DFT results

1. GeO2 in P21/c: hybrid DFT (HSE06) calculated band gap 5.02 eV; vs experiment: GeO2 (rutile, P42/mnm): band gap 4.68 eV
2. BaAgCu2 in R-3m: vdW-DF-C09 formation energy -0.01 eV/atom